First-principles data

When monoclinic C14H14CdN6O3S2 (C2/c) is calculated with r2SCAN+rVV10, the electron mass (normal to the ab plane) is 5.6 m_e, the electron mass (along b) is 6.6 m_e and the electron mass (along a) is 19 m_e.